Simulation summary

With r²SCAN+U, we obtain for the (110) surface of Sr2AlMoO6 (I4/mmm) (ending in half a plane of Sr2O2 over AlMoO4 and Sr2O2, from the bulk band edges) an ionization potential (IP) of 2.44 eV.
With r2SCAN, we obtain for RbYbO2 (10-11) (R-3m) (top layer a half layer of Rb, then O, from the bulk band edges) an ionization potential (IP) of 1.89 eV.
With HSE06, we obtain for Ag2Ga2Te3S (11-1) (C2) (top layer GaTe, then Te, from the bulk band edges) an ionization potential (IP) of 5.62 eV.
Calculations on C4H6O7Sr (100) (P21) (top layer O, then a half layer of H and H, from the bulk band edges) with r²SCAN+rVV10 yield an ionization potential (IP) of 6.95 eV.
With HSE06, we obtain for LuCu2O4 (11-1) (C2/c) (top layer O, then LuO, from the bulk band edges) an ionization potential (IP) of 6.52 eV.
Calculations on the (110) surface of MgZnS2 (Pna21) (ending in ZnS over ZnS, from the bulk band edges) with r2SCAN yield an ionization potential (IP) of 6.82 eV.
With r2SCAN, we obtain for CuMg2AlSe4 (101) (I-42m) (top layer a half layer of Cu, then Se, from the bulk band edges) an ionization potential (IP) of 5.43 eV.
With HSE06, we obtain for the (111) surface of half-Heusler YNiBi (F-43m) (ending in Y over Ni, from the bulk band edges) an ionization potential (IP) of 3.15 eV.
Calculations on SrRh2O6 (10-11) (P-31m) (top layer 2 O, then Rh, from the bulk band edges) with HSE06 yield an ionization potential (IP) of 6.56 eV.
Calculations on Y2ScN3 (010) (Immm) (top layer Y2ScN3, then Y2ScN3, from the bulk band edges) with r2SCAN yield an ionization potential (IP) of 3.42 eV.
Calculations on Mg2NF (001) (I41/amd) (top layer Mg, then NF, from the bulk band edges) with r2SCAN yield an ionization potential (IP) of 4.28 eV.
With r2SCAN, we obtain for trirutile magnesium tantalate (100) (top layer 3 O, then MgTa2, from the bulk band edges) an ionization potential (IP) of 8.28 eV.
Calculations on Sr2Mn2O5 (110) (Pbam) (top layer MnO, then Sr, from the bulk band edges) with r²SCAN+U yield an ionization potential (IP) of 4.48 eV.
With r²SCAN+rVV10, we obtain for the (001) surface of BaIn2As2 (P2/m) (ending in In over As, from the bulk band edges) an ionization potential (IP) of 3.43 eV.
Calculations on W(PO4)F (001) (C2/c) (top layer O, then O and W, from the bulk band edges) with r²SCAN+U yield an ionization potential (IP) of 8.21 eV.
With r²SCAN+rVV10, we obtain for MgPSeS2 (001) (C2/m) (top layer Se, then 2 S, from the bulk band edges) an ionization potential (IP) of 6.56 eV.